Computed values

| formula | space group | case | functional | remark | result |
|---|---|---|---|---|---|
| LaAu | Cmcm, no. 63 | - | vdW-DF-cx | - | DOS near EF (about ±0.2 eV) 0.737 states/eV per atom; average Fermi velocity 4.376 10⁵ m/s |
| Co4Al3Ge | P4/mmm, no. 123 | -1% isotropic strain within the (001) plane | DFT (PBEsol) | - | unit cell dimension a 2.808 Å; c-axis lattice parameter 11.45 Å; crystal density 7.161 g/cm3; mean nearest-neighbour distance 2.430 Å; shortest center-to-vertex distance in the Co coordination polyhedron 2.419 Å; maximum first-shell bond length around cobalt 2.914 Å |
| Ba3Sc2Cu2O5Se2 | I4/mmm, no. 139 | - | SevenNet-0 (machine-learned potential) | doubtful: the cell is unstable against strain in DFT | modulus of rigidity (Hill average) 33.81 GPa; Hill-averaged Young's modulus 87.78 GPa; elastic stiffness c11 134.5 GPa; elastic stiffness c12 81.89 GPa; elastic stiffness c13 49.25 GPa; elastic stiffness c33 74.04 GPa |
| SrGa2Te4 | Cccm, no. 66 | - | r²SCAN+SOC | - | E_f -0.89 eV atom⁻¹ |